Calculations on Ta6GdCl18 in R-3, #148 with r2SCAN+rVV10 yield a formation energy of -1.77 eV/atom.
Calculations on KOCN in R3m, #160 with r2SCAN yield a formation energy of -1.07 eV/atom.
With r2SCAN+rVV10, we obtain for GaLa5Te8 in I-4, #82 a formation energy of -1.68 eV/atom.
Calculations on Sb17S27 in P1 with r2SCAN+rVV10 yield a formation energy of -0.24 eV/atom.
Calculations on AlPd8V2 in C2/m, #12 with r2SCAN yield a formation energy of -0.38 eV/atom.
Calculations on ZrPa2Sr3N6 in C2/m, #12 with r2SCAN yield a formation energy of -1.56 eV/atom.
With r2SCAN, we obtain for SnRh2Ni8 in C2/m, #12 a formation energy of -0.01 eV/atom.
With r2SCAN+U+rVV10, we obtain for Cr3SBr4Cl3 in P3m1, #156 a formation energy of -1.11 eV/atom.
Calculations on Al6Cu5Rh in Cmmm, #65 with r2SCAN yield a formation energy of -0.39 eV/atom.
With r2SCAN, we obtain for Lu2SrK7B15O30 in R32, #155 a formation energy of -2.73 eV/atom.
Calculations on TlCa2N in Cmcm, #63 with r2SCAN yield a formation energy of -0.80 eV/atom.
With r2SCAN, we obtain for Pt3RhZr2Si4 in P-4m2, #115 a formation energy of -1.02 eV/atom.